Computed values

[r²SCAN] low-density amorphous structure of InGaZnO4 at 5.24 grams per cubic centimetre, O atom (bonded to 2 In and 1 Ga; 3.70 Å from the defect) at interstitial H (charge -1; as a hydroxyl; nearest metals Zn at 2.3 Å, Zn at 2.6 Å, In at 2.9 Å, In at 3.0 Å and In at 3.3 Å) (remark: not checked against measurements; a learned potential made the glass; metals trap two of the electrons, and in HSE06 such forms are almost never as stable as charge +1; without the cell's charged background, about 0.2 eV higher per unit of positive charge; with the core hole its sign may differ): initial-state O 1s core-level binding energy shift relative to the O average in the defect-free film = -0.18 eV, O 1s binding energy shift without final-state effects, relative to the same atom in the absence of the defect = -0.01 eV